First-principles data

| crystal | system | theory | result |
|---|---|---|---|
| seventh transition state in the aqueous oxidation of the Ga-As bond of GaCl2(H2O)-AsH2 (a cluster model of GaAs) by Br2 | 3 further explicit waters, etchant at 1 mol/L, multistep oxidation; at this point: Ga-As breaks | ωB97M-V/SMD//B3LYP-D4 | bond order (Wiberg) of the Ga–As linkage to the departing fragment 0.28; IAO charge on the central Ga atom 0.77 e; IAO-derived partial atomic charge on the As being displaced 0.49 e |
| third transition state for Ga–As bond cleavage in Ga(OH)2(H2O)-AsH2 (GaAs cluster model) by HF in water | 3 further explicit waters, etchant at 1 mol/L, a path on which the metal first binds the new group; at this point: Ga-As breaks | ωB97M-V/SMD//B3LYP-D4 | bond order (Wiberg) of the Ga–As linkage to the departing fragment 0.29; IAO charge on the central Ga atom 1.32 e; IAO-derived partial atomic charge on the As being displaced 0.22 e |
| first transition state for Ga–As bond cleavage in GaCl2(H2O)-AsH2 (GaAs cluster model) by HF in water | 3 further explicit waters, etchant at 1 mol/L, a path on which the metal first binds the new group; at this point: Ga-F forms and H transfer | ωB97M-V/SMD//B3LYP-D4 | bond order (Wiberg) of the Ga–As linkage to the departing fragment 0.95; IAO charge on the central Ga atom 0.73 e; IAO-derived partial atomic charge on the As being displaced -0.11 e; Wiberg bond order (WBO) of the forming gallium–fluorine bond 0.24 |
| second transition state in the aqueous oxidation of the Ga-As bond of GaCl2(H2O)-AsH2 (a cluster model of GaAs) by Br2 | 3 further explicit waters, etchant at 1 mol/L, multistep oxidation; at this point: As-O forms, As-Br breaks and H transfer | ωB97M-V/SMD//B3LYP-D4 | bond order (Wiberg) of the Ga–As linkage to the departing fragment 0.69; IAO charge on the central Ga atom 0.83 e; IAO-derived partial atomic charge on the As being displaced 0.71 e |